Calculated properties

Crystal  System  Theory  Remark  Segregation energy from its most stable site in bulk Rh (negative if bound) (most stable site) [eV]
W at the Σ5 (310)[001] symmetric tilt grain boundary in fcc Rh  1.09 solute atoms per nm²  PBEsol  the same calculation in r2SCAN missed its lab check  -0.22